gallium interstitial near the heterointerface of an amorphous Al<sub>2</sub>O<sub>3</sub> film on amorphous InGaZn<sub>4</sub>O<sub>7</sub> (on the amorphous Al<sub>2</sub>O<sub>3</sub> side of interface 1 at 0.2 Å, 4 O neighbours in the +3 state and 3 O + 2 Zn in the +1 state) was studied in HSE06 (remark: one site in one model; this method missed its lab check), where its A<sub>iso</sub>(69Ga) of the atom with the highest spin population, q = +2 equals 2373.5 MHz.
V_Ga near the interface of HfO<sub>2</sub> with the (110) face of GaAs (in GaAs, 5.0 Å off interface 2, lower face (110) of GaAs against HfO<sub>2</sub>, bonded to 4 As) was studied in HSE06 (remark: one site in one model; the defect moves or rebonds away from this site; this method missed its lab check), where its A<sub>iso</sub>(69Ga) of the atom with the highest spin population, q = 0 equals 1253.5 MHz.
an N vacancy with added F near the interface of Al2O3 on Al0.25Ga0.75N(0001) (1.5 Å into the Al0.25Ga0.75N from interface 1, the Ga face, (0001), of Al0.25Ga0.75N against Al2O3) was studied in HSE06 (remark: one site in one model; this method missed its lab check), where its A<sub>iso</sub>(69Ga) of the atom with the highest spin population, q = +1 equals 2908.8 MHz.
an As vacancy near the pseudomorphic In<sub>0.5</sub>Ga<sub>0.5</sub>P/GaAs(001) interface (distance from interface 1 into GaAs = 7.7 Å, 4 bonds to Ga) was studied in HSE06 (remark: one site in one model; this method missed its lab check), where its A<sub>iso</sub>(69Ga) of the atom with the highest spin population, q = +2 equals 217.0 MHz.